Calculated properties

Crystal  Space group  Theory  Volume [Å³/atom]
In3GaTe2Se2  P3m1  r²SCAN+D3(BJ)  31.4